Calculated properties

BaSrBi4O8 (Cm) / r²SCAN+rVV10 (remark: doubtful: it includes the strain energy of another functional's geometry) / energy of mixing from SrBi2O4 and BaBi2O4 in the C2/m structure: 3.883 meV/atom